Simulation summary

r2SCAN+rVV10 predicts that Ca3SbTe in P3m1 has a theoretical electronic band gap of 0.00 eV.

r2SCAN predicts that NiPd5Zn2 in Pmmm has a theoretical electronic band gap of 0.00 eV.